Calculated properties

Within r²SCAN with HSE06 band edges, the Fe(Ga) defect in ordered Ga0.25Al0.75N (P-43m, cubic) is found to have an E_ZPL (electron capture, initial charge +1) of 3.70 eV, a Franck-Condon shift dFC for capture of an electron by a center of charge +1 of 0.59 eV, an average phonon energy for electron capture in charge state +1 of 84 meV, a Huang–Rhys factor S (lower bound, electron capture, q = +1) of 7.0, a classical energy barrier to non-radiative electron capture by the defect in charge state +1 of 4.13 eV and a free-to-bound emission peak (radiative electron capture, initial q = +1) of 3.11 eV.
The (101) surface of Ga2TeSe2 (I4_1md, tetragonal) (terminated by half a layer of Ga, with Te beneath and, on the other side, terminated by half a layer of Ga, with 3 Se beneath) was studied in r²SCAN+rVV10, where its mean specific surface energy equals 0.60 J m-2, its offset of occupied surface levels above the VB edge equals 0.61 eV, its depth of empty surface states below the conduction band minimum equals 1.31 eV and its half the trace of the mean surface stress tensor (tensile positive) equals 0.3 N/m.
Within DFT-r2SCAN, the (100) surface of YOF (P2_1/c, monoclinic) (F-terminated, with Y beneath) is found to have an offset of occupied surface levels above the VB edge of 0.14 eV, a depth of empty surface states below the conduction band minimum of 0.43 eV and a direction-averaged surface stress (tensile positive) of 0.1 N/m.
Within DFT-r2SCAN, the C(N)–O(N) center in beta-Si3N4 is found to have a (+2/+1) CTL above the VBM of -0.18 eV and a (+1/0) CTL above the VBM of 0.68 eV.
Within r²SCAN+rVV10, the (100) surface of AlCs3P2 (P2_1/c, monoclinic) (Cs-terminated, with Cs and Cs beneath, from the bulk band edges) is found to have a VBM depth below vacuum of 1.85 eV.
The (101) surface of AgRb2Cl3 (Pnma, orthorhombic) (Ag-terminated, with 2 Cl beneath, from the bulk band edges) was studied in DFT-HSE06, where its VBM depth below vacuum equals 6.95 eV.
The Si(Ga) defect in GaBiCa2O6 (P2_1/c, monoclinic) was studied in DD-RSH-CAM (remark: further charges may be stable), where its (+1/0) CTL above the VBM equals 3.59 eV and its donor ionization energy (+1/0) equals 0.02 eV.
The (010) surface of ordered Rb0.5Li0.5F (C2/c, monoclinic) (terminated by 2 Li, with F beneath) was studied in DFT-r2SCAN, where its E_surf equals 0.35 J m-2.